Computed values

BeCu2SiS3Se (Cm) | GGA-PBEsol (remark: doubtful) | mean electronic relative permittivity 7.919 | long-wavelength refractive index (mean over directions) 2.814